Ti2CN (P4/mmm) / DFT (r2SCAN) / resistivity × MFP, worst axis 9.58 ×10⁻¹⁶ Ω m²
Sr₃Rh₈B₆ (Fmmm, orthorhombic) / DFT (r2SCAN) / abs. cross section per particle volume (small sphere in water, 400–700 nm) 17 μm²/μm³ / abs. cross section per particle volume (small sphere in water, 700–1350 nm) 6.1 μm²/μm³
Na2Sr3Cl8 (C2/m) / r2SCAN+rVV10 / average Bader charge of Na 0.89 e / average Bader charge of Sr 1.62 e / average Bader charge of Cl -0.83 e
ZnGa₄Al₁₅ (P4/mmm, tetragonal) / DFT (r2SCAN) / average Bader charge of Zn -0.61 e / average Bader charge of Ga -0.88 e / average Bader charge of Al 0.28 e
Mg2AuZn6 (C2/m) / DFT (r2SCAN) / average Bader charge of Mg 1.55 e / average Bader charge of Au -2.12 e / average Bader charge of Zn -0.17 e
C₉H₇FO₄ (P1̄, triclinic) / r2SCAN + spin-orbit coupling / spin-splitting energy ΔE (VB) 0.00 meV / coefficient α of the SOC-induced valence-band spin splitting 0.00 eV Å / conduction-band spin splitting Δ_c 0.00 meV / linear spin-splitting coefficient of the conduction band 0.00 eV Å
K₂NiIO₆ (C2/m, monoclinic) / r2SCAN shifted to the HSE06 gap / refractive index n for 589 nm light polarised nearly normal to the b–c plane 1.75 / b-axis refractive index at 589 nm 1.77 / principal index of refraction at λ = 589 nm with vibration direction 8° from c 2.14
Nb₂CuZn (P4/mmm, tetragonal) / DFT (r2SCAN) / mean Bader atomic volume of niobium 15.6 Å^3 / mean Bader atomic volume of copper 15.1 Å^3 / mean Bader atomic volume of zinc 15.0 Å^3
ordered Cd₀.₅Zn₀.₅O (R3m, rhombohedral) / DFT (r2SCAN) / formation energy from the elements -1.35 eV atom⁻¹
Sc₅HfRh₆ (Cmmm, orthorhombic) / DFT (r2SCAN) / spectral width of the hyperbolic regime 0.00 eV / mean interband ε″ (800–2500 nm) 29
CdSn4(PO4)6 (R-3) / DFT (r2SCAN) / energy above the hull (EAH) 0.0 meV per atom / cohesive energy 5.11 eV atom⁻¹ / volumetric mass density 4.15 g cm⁻³ / DFT+SOC formation energy -2.180 eV atom⁻¹
Nb₂CrRh (P4/mmm, tetragonal) / DFT (r2SCAN) / Re ε_r at 633 nm wavelength -2.6 / imaginary permittivity ε″ at 633 nm 38